Crystal  Space group  Functional  Static dielectric constant
GaV3O9  C2/c  r²SCAN  9.7